First-principles data

tetragonal CsRbLi$_2$Te$_2$ (P4mm) was studied in SG4, where its E$_{form}$ equals -1.0 eV/atom. Within r2SCAN+D4, AsSI (P21/m) is found to have an E$_{form}$ of -0.3 eV/atom.